Cs2RbKCd4P4 in C2/m, +2% biaxial strain in the (010) plane
functional: r2SCAN
hole eff. mass (directional harmonic avg.): 0.120 m₀
strain energy Es: 4.310 meV per atom
avg. in-plane stress (+ = tension): 1.210 GPa

Pb2S3SeZn2 in R3m, #160
functional: r2SCAN
remark: doubtful: the gap is so narrow that the bands may be inverted
hole eff. mass (directional harmonic avg.): 0.303 m₀

Cs2NaYbCl6 in Fm-3m, +2.4% biaxial strain in the (001) plane, other dimensions held
functional: PBEsol
remark: doubtful
hole eff. mass (directional harmonic avg.): 1.840 m₀

beryllium manganese selenide BeMnSe2 in I-42d, #122
functional: HLE17
hole eff. mass (directional harmonic avg.): 0.762 m₀
largest atomic spin magnetic moment: 4.461 μB

CdS3Te2Zn4 in Imm2, #44
functional: SCAN
hole eff. mass (directional harmonic avg.): 0.526 m₀

rubidium magnesium phosphide RbMg4P3 in R-3m, #166
functional: PBEsol
hole eff. mass (directional harmonic avg.): 0.401 m₀

As4BeMgSi2 in I-4, #82, (001)-plane biaxial strain: -3%
functional: LDA
hole eff. mass (directional harmonic avg.): 0.239 m₀
strain energy Es: 13.64 meV per atom
avg. in-plane stress (+ = tension): -3.630 GPa

Pb5ZnSTe5 in P3m1
functional: r2SCAN
hole eff. mass (directional harmonic avg.): 1.061 m₀